At the RPBE level, Al8C3Si3 (Cm) (-1% biaxial strain parallel to (001)) shows a DOS near E_F (about ±0.4 eV) of 0.189 states/eV per atom.